Simulation summary

When tetragonal Fe$_5$VHf$_4$ in P4/mmm, no. 123 is calculated with r2SCAN, the density of states at the Fermi energy is 0.50 per eV per atom.

We ran r2SCAN on tetragonal PaPdBa$_2$O$_6$ in P4/mmm, no. 123 and found that its density of states at the Fermi energy is 0.078 per eV per atom.